NiAs-type NbS (space group P63/mmc) (-2% uniaxial strain along [1-100]) was studied in DFT-PBEsol (remark: without LO-TO splitting), where its highest phonon wavenumber at q = 0 (without LO–TO splitting) equals 400 cm⁻¹.
Within DFT-r2SCAN, trigonal ZnCd5S4Te2 (space group P3m1, trigonal) (remark: without LO-TO splitting) is found to have a highest phonon wavenumber at q = 0 (without LO–TO splitting) of 317 cm⁻¹.
Within GFN1-xTB (tight binding), rhombohedral Zr3S2Se4 (space group R3, rhombohedral) (remark: doubtful: it relaxed to a cell whose proportions differ from the given one's by over 8%; without LO-TO splitting) is found to have a highest phonon wavenumber at q = 0 (without LO–TO splitting) of 259 cm⁻¹.
Within HSE03, MgSiF6 (space group R-3) (remark: without LO-TO splitting) is found to have a highest phonon wavenumber at q = 0 (without LO–TO splitting) of 730 cm⁻¹.